Computed values

## decomposition of surface-bound cyclo[C(C(CH)(CH3))CHCHC(CH3)CHCH] to adsorbed cyclo[C(C(C)(CH3))CHCHC(CH3)CHCH] and adsorbed H over Ru(0001)
r²SCAN+rVV10//rev-vdW-DF2 results
remark: not checked against measurements
ΔEr (each adsorbed species calculated separately): -0.27 eV

## dissociation of adsorbed CH3CH into CH2CH* and H* on Si-terminated C54 TiSi2(111)
rev-vdW-DF2 results
remark: not checked against measurements
ΔEr (each adsorbed species calculated separately): 0.01 eV

## bare W(110) surface, reaction MoCl5 → MoCl4* + Cl* at a full inhibitor layer of trichloro(propyl)silane (bound by Si(nPr)Cl3 → SiC3H7* + 3 Cl*; 1.3 per nm²), less one molecule per cell,, slab cell with a surface area of 1.48 nm²
optB88-vdW//r²SCAN+rVV10 results
remark: not checked against measurements; other bonds change too; the inhibitors move aside, over an unknown barrier
energy change of reaction from isolated reactants to adsorbed products: -6.62 eV

## Al(CH3)Br2* → AlBr2* + CH3* on Mo(111)
optB88-vdW//rev-vdW-DF2 results
remark: this method puts whole depositions too far uphill
ΔEr (each adsorbed species calculated separately): 0.09 eV

## BPSG with an atomic ratio B:P:Si = 3:2:14 (modeled as Si28B6P4O75), reaction B-O + H2 → B-H + H-O of one molecule with one B-O bond, one reaction site chosen for a low transition state: 1.37 Å bond, attacked B 3-fold coordinated by O, leaving O linked to 1 B and 1 Si at 129° from the bond
r²SCAN+rVV10 results
remark: this method missed its lab check on reaction energies; the glass is a bond-switching model
energy of reaction from the separated gas molecule and glass, negative when energetically favored: 0.43 eV

## the reaction PH2* → PH* + H* on Al-terminated RuAl(100)
optB88-vdW//rev-vdW-DF2 results
remark: not checked against measurements
ΔEr (each adsorbed species calculated separately): 0.04 eV

## a-Si3N4 with an areal density of 4.3 per nm² for NH2 and 4.3 per nm² for NH, reaction [C4H8O]* + Ru(dmbd)(CO)3 → [C4H8O]Ru(dmbd)(CO)2* + CO (Ru(dmbd)(CO)3 = tricarbonyl(2,3-dimethylbutadiene)ruthenium) at a full inhibitor layer of butanal (bound by butanal → C4H8O*; 0.9 per nm²), slab cell with a surface area of 1.16 nm²
HSE06-D3(BJ)//r²SCAN+rVV10 results
remark: not checked against measurements; a spectator ligand has slipped on or left its metal; its edge-sharing tetrahedra may be unusually reactive; one patch of a glass that a learned potential made; the slab has a lower form
energy change of reaction from isolated reactants to adsorbed products: 1.63 eV
overall reaction energy, separated reactants to separated products: 1.87 eV

## otherwise H-terminated Si(001)-(2×1), reaction H* + Cl* → HCl(g) (recombinative desorption) at the two atoms of one dimer (Si-H and Ge-Cl), lateral cell area of 2.36 nm²
HSE06-D3(BJ)//r²SCAN+rVV10 with a CCSD(T) cluster correction results
remark: not checked against measurements
ΔE_rxn (separated products): 2.46 eV
energy of reaction to the adsorbed products (desorption not included): 2.39 eV
desorption energy E_des (gaseous product): 0.06 eV

## amorphous SiO2 surface with an OH density of 4.1 nm⁻², reaction O-H* + Mo(NtBu)2(NMe2)2 → O-Mo(NtBu)2(NMe2)* + HNMe2 (Mo(NtBu)2(NMe2)2 = bis(tert-butylimido)bis(dimethylamido)molybdenum) at a full inhibitor layer of butylphosphonic acid (bound by BuPO3H2 + OH* → PC4H10O3* + H2O; 3.4 per nm²), less one molecule per cell,, slab cell with a surface area of 1.45 nm²
optB88-vdW//r²SCAN+rVV10 results
remark: not checked against measurements; one patch of a glass that a learned potential made; the slab has a lower form
energy change of reaction from isolated reactants to adsorbed products: -0.74 eV
overall reaction energy, separated reactants to separated products: 0.54 eV

## the reaction cyclo[C(CH2CH3)(SiI)CHCHCHCH]* → (EtCp)* + SiI* on Si-terminated CoSi2(111)
rev-vdW-DF2 results
remark: not checked against measurements
ΔEr (each adsorbed species calculated separately): -0.21 eV

## reaction MoH2Cp2* + H* → MoHCp2* + H2* on Si-terminated Mo3Si(110)
RPBE//rev-vdW-DF2 results
remark: this method puts whole depositions too far uphill
ΔEr (each adsorbed species calculated separately): -0.35 eV

## amorphous Al2O3 surface with an OH density of 7.2 nm⁻², reaction CF3COOH → C2O2F3* + H*, slab cell with a surface area of 1.11 nm²
HSE06-D3(BJ)//r²SCAN+rVV10 results
remark: not checked against measurements; one patch of a glass that a learned potential made; the slab has a lower form
ΔE_rxn (separated reactants → adsorbed products, surface annealed): -1.75 eV

## bond scission of adsorbed Al(C2H5)3Cl that gives Al(C2H5)2Cl* and C2H5* on the Al-terminated (110) surface of Al3Ti
r²SCAN+rVV10//rev-vdW-DF2 results
remark: this method puts whole depositions too far uphill
ΔEr (each adsorbed species calculated separately): -0.32 eV

## the reaction SiH2N(CH3)2* → N(CH3)2* + SiH2* on Si-terminated hexagonal MoSi2(10-11)
optB88-vdW//rev-vdW-DF2 results
remark: not checked against measurements; the surface itself rearranges
ΔEr (each adsorbed species calculated separately): 0.00 eV

## reaction Sc(CH3CH(CH2)CH3)Cp2* → ScCp2* + CH3CH(CH2)CH3* on Al/Sc-terminated Al3Sc(111)
optB88-vdW//rev-vdW-DF2 results
remark: this method puts whole depositions too far uphill; a pose with a barely broken bond is lower
ΔEr (each adsorbed species calculated separately): -0.55 eV

## reaction Ir(cod)(Cp)* + O* → Ir(cyclo[CCHCHCHCH])(cod)* + OH* on Ir(211), cod: 1,5-cyclooctadiene
optB88-vdW//rev-vdW-DF2 results
remark: this method puts whole depositions too far uphill
ΔEr (each adsorbed species calculated separately): -2.74 eV

## reaction CO* → C* + O* on Mo/N-terminated β-Mo2N(001)
RPBE//rev-vdW-DF2 results
remark: not checked against measurements
ΔEr (each adsorbed species calculated separately): -0.82 eV

## OH-terminated disordered RuO2 layer on Ru(0001) at 3.8 OH/nm², modelling native ruthenium oxide, reaction OH* + aniline → NHPh* + H2O, slab cell with a surface area of 1.57 nm²
r²SCAN+rVV10 results
remark: not checked against measurements; one patch of a glass that a learned potential made
energy change of reaction from isolated reactants to adsorbed products: -1.03 eV
overall reaction energy, separated reactants to separated products: -0.07 eV
desorption energy E_des of the gas-phase product: 0.97 eV

## ligand detachment step Al(CH3CH(CH2)CH3)2Br(ad) → Al(CH3CH(CH2)CH3)Br(ad) + CH3CH(CH2)CH3(ad) on the Al-terminated gamma-TiAl(110) slab
optB88-vdW//rev-vdW-DF2 results
remark: this method puts whole depositions too far uphill
ΔEr (each adsorbed species calculated separately): -0.12 eV

## the reaction acac* + CH3OH* → Hacac* + CH3O* on Rh(211), Hacac: acetylacetone (enol), acac: acetylacetonate
r²SCAN+rVV10//rev-vdW-DF2 results
remark: not checked against measurements; the slab's lower magnetic state isn't used
ΔEr (each adsorbed species calculated separately): -0.26 eV

## reaction AlH2(acac)* → AlH(acac)* + H* on Al/Co-terminated CoAl(110), acac: acetylacetonate
r²SCAN+rVV10//rev-vdW-DF2 results
remark: this method puts whole depositions too far uphill; the slab's lower magnetic state isn't used
ΔEr (each adsorbed species calculated separately): -0.06 eV

## loss of one Br atom from adsorbed SiBr2Cl2 to the surface, forming SiBrCl2* and Br*, on Si-terminated NbSi2(10-12)
optB88-vdW//rev-vdW-DF2 results
remark: not checked against measurements
ΔEr (each adsorbed species calculated separately): -1.32 eV

## amorphous Ta2O5 with 4.7 OH per nm², reaction O-H* + Ru(EtCp)(dmpd) → O-Ru(EtCp)* + Hdmpd (Ru(EtCp)(dmpd) = (2,4-dimethylpentadienyl)(ethylcyclopentadienyl)ruthenium), 1.27 nm² cell
rev-vdW-DF2//r²SCAN+rVV10 results
remark: not checked against measurements; one patch of a glass that a learned potential made; the slab has a lower form
energy change of reaction from isolated reactants to adsorbed products: -0.73 eV
overall reaction energy, separated reactants to separated products: 1.12 eV
reaction energy including product desorption, relative to the separated reactants, with the surface annealed: 0.26 eV
desorption energy E_des of the gas-phase product: 1.85 eV

## AlH–N(CH3)3 bond cleavage in adsorbed AlH(N(CH3)3), leaving AlH* and N(CH3)3*, on the Al/Ni-terminated (110) surface of NiAl
optB88-vdW//rev-vdW-DF2 results
remark: this method puts whole depositions too far uphill
ΔEr (each adsorbed species calculated separately): 0.04 eV

## Si(100)-(2×1) surface with every surface dimer terminated by one H per atom, etch step (*Si)SiF3 + HCl(g) → *SiH + SiClF3(g) (HCl breaking the last Si-Si back bond; once the site has reacted with 2 HF), A = 1.18 nm² per surface cell
HSE06-D3(BJ)//r²SCAN+rVV10 results
remark: not checked against measurements; other bonds change too
energy of reaction from the isolated reactants to the adsorbed products, without desorption: -0.30 eV

## bare Co(0001) surface, reaction C6H6N* + H2O → aniline + OH* at a full inhibitor layer of aniline (bound by aniline → C6H6N* + ½ H2; 2.0 per nm²), slab cell with a surface area of 1.47 nm²
rev-vdW-DF2//r²SCAN+rVV10 results
remark: r2SCAN+rVV10 missed its lab check on layers' densities and losses; the reference surface isn't in its lowest form
energy change of reaction from isolated reactants to adsorbed products: -0.74 eV
overall reaction energy, separated reactants to separated products: 0.61 eV
desorption energy E_des of the gas-phase product: 1.35 eV

## amorphous HfO2 surface with an OH density of 6.7 nm⁻², reaction OH* + PhPO3H2 → C6H6O3P* + H2O (PhPO3H2 = phenylphosphonic acid), slab cell with a surface area of 1.19 nm²
r²SCAN+rVV10 results
remark: not checked against measurements; one patch of a glass that a learned potential made; other bonds change too
overall reaction energy, separated reactants to separated products: -0.09 eV
desorption energy E_des of the gas-phase product: 2.16 eV

## MgAl2O4 glass, reaction Mg-O + H2O → Mg-OH + H-O of one molecule with one Mg-O bond, at a representative 2.05 Å Mg–O bond, with the attacked Mg coordinated by 5 O, and the leaving O by 3 Al and 1 Mg at 96°, 111° and 114° to that bond
r²SCAN+rVV10 results
remark: this method missed its lab check on reaction energies; a learned potential made the glass; other bonds change too; the search is unsure in glasses with a metal; the attacked bond doesn't fully break
energy of reaction from the separated gas molecule and glass, negative when energetically favored: 0.63 eV

## I2* -> 2 I* on Si-terminated TaSi2(10-12)
RPBE//rev-vdW-DF2 results
remark: not checked against measurements; the surface itself rearranges
ΔEr (each adsorbed species calculated separately): -1.78 eV

## TiN(111), with a full layer of O in the places of the next N, and H on one O in three, reaction C5H13O2Si* + H* → C3H8 + C2H6O2Si* at a full inhibitor layer of trimethoxy(propyl)silane (bound by Si(nPr)(OMe)3 + H* → SiC5H13O2* + CH4O; 1.8 per nm²), 1.62 nm² cell
r²SCAN+rVV10 results
remark: this method missed its lab check on layers' densities and losses
ΔE_rxn to the separated products: 0.55 eV

## otherwise H-covered 4H-SiC(000-1), reaction CH3* → CH2* + H* (decomposition of an adsorbed fragment; the group's H moves to a surface C atom that is two bonds from its site) at two neighbouring top atoms (C-CH3 and bare C), 0.98 nm² cell
r²SCAN+rVV10 results
remark: not checked against measurements
energy change of the reaction: -0.18 eV

## the reaction CH3NCH2* → CH3NCH* + H* on Si-terminated HfSi(210) (axes b < c < a)
optB88-vdW//rev-vdW-DF2 results
remark: not checked against measurements
ΔEr (each adsorbed species calculated separately): 0.06 eV